[DFT-PBE] BaNi2As2 (001) (space group C2/m, #12), 4.0 Å thin film: work function = 4.30 eV
[DFT-r2SCAN] W2Mo (010) (space group Cmmm, #65), 19.1 Å thin film: work function = 3.96 eV
[rVV10] Bi3Se4 (space group R-3m, #166), atomically thin sheet, layer count 2: work function = 4.72 eV
[DFT-r2SCAN] Sn2GeSSe5, Sn-site Bi (Bi_Sn) (next to 2 S and 4 Se) in a sheet, 1 out of 6 (remark: doubtful): work function = 6.17 eV
[DFT-r2SCAN] Cu, (111)-oriented slab, roughly 10 Å in thickness, outermost Cu sites occupied by Sb: work function = 3.51 eV
[DFT-PBE] CoAuGeSi (100) (space group Pmn21, #31), 7.1 Å thin film: work function = 4.66 eV
[vdW-DF-C09] Co6Pd (100) (space group C2/m, #12), 8.4 Å thin film: work function = 4.45 eV
[DFT-PBEsol] Ru2ZnSi (110) (space group P4/mmm, #123), 8.2 Å thin film: work function = 4.82 eV
[DFT-PBEsol] Na3Bi (110) (space group Fm-3m, #225), 13.4 Å thin film: work function = 3.49 eV
[DFT (LDA)] TiGeSi (100) (space group Fdd2, #43), 4.9 Å thin film: work function = 4.87 eV
[DFT-PBE] FeCoNi (11-20) (space group P3m1, #156), 6.3 Å thin film: work function = 4.32 eV
[DFT-r2SCAN] TaN, (11-20)-oriented slab, roughly 7 Å in thickness, outermost Ta sites occupied by W: work function = 4.90 eV
[DFT-PBE] Ta3B2, (100)-oriented slab, roughly 9 Å in thickness, outermost Ta sites occupied by Mo: work function = 4.38 eV
[DFT-PBE] face-centered cubic Ru (311), 6.9 Å thin film: work function = 4.49 eV [measured: Ru (hcp, P63/mmc): work function 4.71 eV (298 K)]
[DFT-r2SCAN] NaAlGe (100) (space group P4/nmm, #129), 6.3 Å thin film: work function = 3.74 eV
[DFT-r2SCAN] HfTaSe4, sheet, under -3% of biaxial strain in its plane: work function = 4.87 eV
[DFT-r2SCAN] PtSeTe (10-10) (space group P-3m1, #164), 17.0 Å thin film: work function = 5.32 eV
[DFT-PBEsol] W2MoSi6 (110) (space group I4/mmm, #139), 6.8 Å thin film: work function = 4.36 eV
[DFT (LDA)] TiTaRu2 (110) (space group P4/mmm, #123), 6.6 Å thin film: work function = 4.58 eV
[revPBE] IrCo2 (100) (space group Immm, #71), 5.1 Å thin film (remark: doubtful): work function = 4.59 eV
[DFT-PBE] TiNbO4, (100)-oriented slab, ~10 Å thick ({110} of the parent tetragonal lattice), outermost O replaced by Se: work function = 5.07 eV
[DFT-PBEsol] Heusler ScCu2In (space group Fm-3m), (110) surface, 6.7 Å film: work function = 4.18 eV
[DFT (LDA)] alpha-Sn (001) (space group Fd-3m, #227), 14.9 Å film with H-terminated surfaces (remark: doubtful): work function = 4.86 eV
[DFT-PBE] TiNbAlC (space group P-3m1), (10-10) surface, 8.0 Å film: work function = 3.91 eV